Simulation summary

| crystal | symmetry | method | result |
|---|---|---|---|
| NbSiSb | No. 129 | r2SCAN | r2SCAN electron-phonon resistivity at 300 K in the lowest-resistivity direction 17.21 uOhm cm |
| Li2BeSi | No. 194 | r2SCAN | r2SCAN electron-phonon resistivity at 300 K in the lowest-resistivity direction 19.65 uOhm cm; resistivity anisotropy ρ_max/ρ_min (r2SCAN) 3.87; r2SCAN electron-phonon resistivity at 77 K in the Ziman approximation 1.42 uOhm cm; phonon-limited TCR at 300 K 0.487 % per K; Drude relaxation time at 300 K (r2SCAN) 28.0 fs; r2SCAN plasma frequency 2.59 eV |
| LuPaPt4 | I4mm | r2SCAN | r2SCAN electron-phonon resistivity at 300 K in the lowest-resistivity direction 9.37 uOhm cm; resistivity anisotropy ρ_max/ρ_min (r2SCAN) 2.88; r2SCAN electron-phonon resistivity at 77 K in the Ziman approximation 2.43 uOhm cm; r2SCAN relative temperature coefficient of the electron-phonon resistivity, d(ln ρ)/dT, at 300 K 0.345 % per K; τ_Drude(300 K) 25.7 fs; r2SCAN plasma frequency 3.99 eV |
| Na2PdH2 | No. 139 | r2SCAN | r2SCAN electron-phonon resistivity at 300 K in the lowest-resistivity direction 24.99 uOhm cm; resistivity anisotropy ρ_max/ρ_min (r2SCAN) 13.41; r2SCAN electron-phonon resistivity at 77 K in the Ziman approximation 4.47 uOhm cm; r2SCAN relative temperature coefficient of the electron-phonon resistivity, d(ln ρ)/dT, at 300 K 0.50 % per K; τ_Drude(300 K) 47.0 fs; r2SCAN plasma frequency 1.70 eV |
| Zr4BN3 | No. 221 | r2SCAN | r2SCAN electron-phonon resistivity at 300 K in the lowest-resistivity direction 23.51 uOhm cm; resistivity anisotropy ρ_max/ρ_min (r2SCAN) 1; r2SCAN electron-phonon resistivity at 77 K in the Ziman approximation 2.20 uOhm cm; phonon-limited TCR at 300 K 0.44 % per K; Drude relaxation time at 300 K (r2SCAN) 7.2 fs; r2SCAN plasma frequency 5.38 eV |
| Sc5S6 | No. 12 | r2SCAN | r2SCAN electron-phonon resistivity at 300 K in the lowest-resistivity direction 24.34 uOhm cm; resistivity anisotropy ρ_max/ρ_min (r2SCAN) 1.45; r2SCAN electron-phonon resistivity at 77 K in the Ziman approximation 3.14 uOhm cm; r2SCAN relative temperature coefficient of the electron-phonon resistivity, d(ln ρ)/dT, at 300 K 0.387 % per K; Drude relaxation time at 300 K (r2SCAN) 9.3 fs; r2SCAN plasma frequency 4.23 eV |
| Sc3Be8Si2P6 | P-3m1 | r2SCAN | r2SCAN electron-phonon resistivity at 300 K in the lowest-resistivity direction 31.34 uOhm cm; resistivity anisotropy ρ_max/ρ_min (r2SCAN) 1.18; r2SCAN electron-phonon resistivity at 77 K in the Ziman approximation 2.71 uOhm cm; phonon-limited TCR at 300 K 0.446 % per K; Drude relaxation time at 300 K (r2SCAN) 18.0 fs; r2SCAN plasma frequency 2.87 eV |
| Ni3CdInS2 | No. 166 | r2SCAN | r2SCAN electron-phonon resistivity at 300 K in the lowest-resistivity direction 11.66 uOhm cm; resistivity anisotropy ρ_max/ρ_min (r2SCAN) 3; r2SCAN electron-phonon resistivity at 77 K in the Ziman approximation 2.31 uOhm cm; r2SCAN relative temperature coefficient of the electron-phonon resistivity, d(ln ρ)/dT, at 300 K 0.38 % per K; τ_Drude(300 K) 22.3 fs; r2SCAN plasma frequency 3.83 eV |
| NaCl-type tin antimonide | - | r2SCAN | r2SCAN electron-phonon resistivity at 300 K in the lowest-resistivity direction 10.55 uOhm cm; resistivity anisotropy ρ_max/ρ_min (r2SCAN) 1; r2SCAN electron-phonon resistivity at 77 K in the Ziman approximation 2.17 uOhm cm; r2SCAN relative temperature coefficient of the electron-phonon resistivity, d(ln ρ)/dT, at 300 K 0.34 % per K; Drude relaxation time at 300 K (r2SCAN) 6.2 fs; r2SCAN plasma frequency 8.64 eV |
| Li2LaPd2 | No. 139 | r2SCAN | r2SCAN electron-phonon resistivity at 300 K in the lowest-resistivity direction 15.72 uOhm cm; resistivity anisotropy ρ_max/ρ_min (r2SCAN) 1.03; r2SCAN electron-phonon resistivity at 77 K in the Ziman approximation 3.29 uOhm cm; r2SCAN relative temperature coefficient of the electron-phonon resistivity, d(ln ρ)/dT, at 300 K 0.352 % per K; τ_Drude(300 K) 15.4 fs; r2SCAN plasma frequency 4.44 eV |
| β-niobium monohydride | - | r2SCAN | r2SCAN electron-phonon resistivity at 300 K in the lowest-resistivity direction 8.75 uOhm cm; resistivity anisotropy ρ_max/ρ_min (r2SCAN) 1.19; r2SCAN electron-phonon resistivity at 77 K in the Ziman approximation 1.18 uOhm cm; r2SCAN relative temperature coefficient of the electron-phonon resistivity, d(ln ρ)/dT, at 300 K 0.38 % per K; τ_Drude(300 K) 16.0 fs; r2SCAN plasma frequency 5.73 eV |
| CaRh2P2 | No. 139 | r2SCAN | r2SCAN electron-phonon resistivity at 300 K in the lowest-resistivity direction 36.47 uOhm cm; resistivity anisotropy ρ_max/ρ_min (r2SCAN) 2.74; r2SCAN electron-phonon resistivity at 77 K in the Ziman approximation 6.82 uOhm cm; r2SCAN relative temperature coefficient of the electron-phonon resistivity, d(ln ρ)/dT, at 300 K 0.398 % per K; Drude relaxation time at 300 K (r2SCAN) 8.9 fs; r2SCAN plasma frequency 2.95 eV |
| B2 TiOs | No. 221 | r2SCAN | r2SCAN electron-phonon resistivity at 300 K in the lowest-resistivity direction 4.20 uOhm cm; resistivity anisotropy ρ_max/ρ_min (r2SCAN) 1; r2SCAN electron-phonon resistivity at 77 K in the Ziman approximation 0.41 uOhm cm; r2SCAN relative temperature coefficient of the electron-phonon resistivity, d(ln ρ)/dT, at 300 K 0.40 % per K; Drude relaxation time at 300 K (r2SCAN) 65.9 fs; r2SCAN plasma frequency 4.20 eV |
| hafnium silicon telluride | No. 129 | r2SCAN | r2SCAN electron-phonon resistivity at 300 K in the lowest-resistivity direction 10.96 uOhm cm |
| LiMgBe3Al | No. 160 | r2SCAN | r2SCAN electron-phonon resistivity at 300 K in the lowest-resistivity direction 7.05 uOhm cm; resistivity anisotropy ρ_max/ρ_min (r2SCAN) 1.09; r2SCAN electron-phonon resistivity at 77 K in the Ziman approximation 0.29 uOhm cm; phonon-limited TCR at 300 K 0.48 % per K; Drude relaxation time at 300 K (r2SCAN) 24.2 fs; r2SCAN plasma frequency 5.21 eV |
| La2CF | No. 166 | r2SCAN | r2SCAN electron-phonon resistivity at 300 K in the lowest-resistivity direction 29.16 uOhm cm |
| Pd5HgAs | No. 123 | r2SCAN | r2SCAN electron-phonon resistivity at 300 K in the lowest-resistivity direction 9.12 uOhm cm |
| A15 V3Ir | - | r2SCAN | r2SCAN electron-phonon resistivity at 300 K in the lowest-resistivity direction 16.84 uOhm cm; resistivity anisotropy ρ_max/ρ_min (r2SCAN) 1; r2SCAN electron-phonon resistivity at 77 K in the Ziman approximation 1.54 uOhm cm; r2SCAN relative temperature coefficient of the electron-phonon resistivity, d(ln ρ)/dT, at 300 K 0.40 % per K; Drude relaxation time at 300 K (r2SCAN) 18.3 fs; r2SCAN plasma frequency 3.98 eV |
| Ca2CoRhH6 | No. 225 | r2SCAN | r2SCAN electron-phonon resistivity at 300 K in the lowest-resistivity direction 3.88 uOhm cm; resistivity anisotropy ρ_max/ρ_min (r2SCAN) 1; r2SCAN electron-phonon resistivity at 77 K in the Ziman approximation 0.38 uOhm cm; r2SCAN relative temperature coefficient of the electron-phonon resistivity, d(ln ρ)/dT, at 300 K 0.626 % per K; Drude relaxation time at 300 K (r2SCAN) 54.8 fs; r2SCAN plasma frequency 4.80 eV |
| Ca3SnH | No. 221 | r2SCAN | r2SCAN electron-phonon resistivity at 300 K in the lowest-resistivity direction 26.19 uOhm cm; resistivity anisotropy ρ_max/ρ_min (r2SCAN) 1; ρ_ph(77 K) from Ziman's resistivity formula 4.67 uOhm cm; r2SCAN relative temperature coefficient of the electron-phonon resistivity, d(ln ρ)/dT, at 300 K 0.38 % per K; Drude relaxation time at 300 K (r2SCAN) 13.1 fs; r2SCAN plasma frequency 3.78 eV |
| L12 TiIr3 | No. 221 | r2SCAN | r2SCAN electron-phonon resistivity at 300 K in the lowest-resistivity direction 13.21 uOhm cm |
| NaTl-type LiZn | No. 227 | r2SCAN | r2SCAN electron-phonon resistivity at 300 K in the lowest-resistivity direction 7.46 uOhm cm; resistivity anisotropy ρ_max/ρ_min (r2SCAN) 1; r2SCAN electron-phonon resistivity at 77 K in the Ziman approximation 1.10 uOhm cm; phonon-limited TCR at 300 K 0.38 % per K; Drude relaxation time at 300 K (r2SCAN) 10.1 fs; r2SCAN plasma frequency 8.08 eV |
| SrCu2Si2 | No. 139 | r2SCAN | r2SCAN electron-phonon resistivity at 300 K in the lowest-resistivity direction 7.76 uOhm cm; resistivity anisotropy ρ_max/ρ_min (r2SCAN) 1.52; r2SCAN electron-phonon resistivity at 77 K in the Ziman approximation 1.32 uOhm cm; r2SCAN relative temperature coefficient of the electron-phonon resistivity, d(ln ρ)/dT, at 300 K 0.384 % per K; Drude relaxation time at 300 K (r2SCAN) 14.3 fs; r2SCAN plasma frequency 5.83 eV |
| antiperovskite Sc3InN | No. 221 | r2SCAN | r2SCAN electron-phonon resistivity at 300 K in the lowest-resistivity direction 21.50 uOhm cm; resistivity anisotropy ρ_max/ρ_min (r2SCAN) 1; r2SCAN electron-phonon resistivity at 77 K in the Ziman approximation 1.61 uOhm cm; r2SCAN relative temperature coefficient of the electron-phonon resistivity, d(ln ρ)/dT, at 300 K 0.42 % per K; τ_Drude(300 K) 25.8 fs; r2SCAN plasma frequency 2.97 eV |
| Na2PtH2 | No. 71 | r2SCAN | r2SCAN electron-phonon resistivity at 300 K in the lowest-resistivity direction 24.43 uOhm cm; resistivity anisotropy ρ_max/ρ_min (r2SCAN) 17.12; r2SCAN electron-phonon resistivity at 77 K in the Ziman approximation 6.80 uOhm cm; r2SCAN relative temperature coefficient of the electron-phonon resistivity, d(ln ρ)/dT, at 300 K 0.388 % per K; τ_Drude(300 K) 55.8 fs; r2SCAN plasma frequency 1.57 eV |
| LuZn2Al | No. 225 | r2SCAN | r2SCAN electron-phonon resistivity at 300 K in the lowest-resistivity direction 18.01 uOhm cm; resistivity anisotropy ρ_max/ρ_min (r2SCAN) 1; r2SCAN electron-phonon resistivity at 77 K in the Ziman approximation 3.56 uOhm cm; r2SCAN relative temperature coefficient of the electron-phonon resistivity, d(ln ρ)/dT, at 300 K 0.35 % per K; Drude relaxation time at 300 K (r2SCAN) 13.2 fs; r2SCAN plasma frequency 4.54 eV |
| CaCuZn3Al | No. 187 | r2SCAN | r2SCAN electron-phonon resistivity at 300 K in the lowest-resistivity direction 11.15 uOhm cm; resistivity anisotropy ρ_max/ρ_min (r2SCAN) 1.65; r2SCAN electron-phonon resistivity at 77 K in the Ziman approximation 2.75 uOhm cm; r2SCAN relative temperature coefficient of the electron-phonon resistivity, d(ln ρ)/dT, at 300 K 0.356 % per K; Drude relaxation time at 300 K (r2SCAN) 9.7 fs; r2SCAN plasma frequency 5.76 eV |
| LaCoGe3 | No. 107 | r2SCAN | r2SCAN electron-phonon resistivity at 300 K in the lowest-resistivity direction 23.74 uOhm cm; resistivity anisotropy ρ_max/ρ_min (r2SCAN) 1.18; r2SCAN electron-phonon resistivity at 77 K in the Ziman approximation 3.99 uOhm cm; r2SCAN relative temperature coefficient of the electron-phonon resistivity, d(ln ρ)/dT, at 300 K 0.36 % per K; τ_Drude(300 K) 15.3 fs; r2SCAN plasma frequency 3.49 eV |
| LiGa | No. 123 | r2SCAN | r2SCAN electron-phonon resistivity at 300 K in the lowest-resistivity direction 8.70 uOhm cm; resistivity anisotropy ρ_max/ρ_min (r2SCAN) 1.39; r2SCAN electron-phonon resistivity at 77 K in the Ziman approximation 1.65 uOhm cm; r2SCAN relative temperature coefficient of the electron-phonon resistivity, d(ln ρ)/dT, at 300 K 0.36 % per K; Drude relaxation time at 300 K (r2SCAN) 6.6 fs; r2SCAN plasma frequency 8.80 eV |
| Heusler Ru2TiAl | Fm-3m | r2SCAN | r2SCAN electron-phonon resistivity at 300 K in the lowest-resistivity direction 23.12 uOhm cm; resistivity anisotropy ρ_max/ρ_min (r2SCAN) 1; r2SCAN electron-phonon resistivity at 77 K in the Ziman approximation 2.65 uOhm cm; r2SCAN relative temperature coefficient of the electron-phonon resistivity, d(ln ρ)/dT, at 300 K 0.38 % per K; Drude relaxation time at 300 K (r2SCAN) 8.9 fs; r2SCAN plasma frequency 4.87 eV |
| ScNb2B6 | No. 191 | r2SCAN | r2SCAN electron-phonon resistivity at 300 K in the lowest-resistivity direction 8.09 uOhm cm; resistivity anisotropy ρ_max/ρ_min (r2SCAN) 1.68; r2SCAN electron-phonon resistivity at 77 K in the Ziman approximation 0.52 uOhm cm; r2SCAN relative temperature coefficient of the electron-phonon resistivity, d(ln ρ)/dT, at 300 K 0.497 % per K; Drude relaxation time at 300 K (r2SCAN) 16.7 fs; r2SCAN plasma frequency 5.60 eV |
| SrIrSi | No. 129 | r2SCAN | r2SCAN electron-phonon resistivity at 300 K in the lowest-resistivity direction 18.02 uOhm cm; resistivity anisotropy ρ_max/ρ_min (r2SCAN) 1.59; r2SCAN electron-phonon resistivity at 77 K in the Ziman approximation 4.14 uOhm cm; r2SCAN relative temperature coefficient of the electron-phonon resistivity, d(ln ρ)/dT, at 300 K 0.37 % per K; Drude relaxation time at 300 K (r2SCAN) 16.3 fs; r2SCAN plasma frequency 3.54 eV |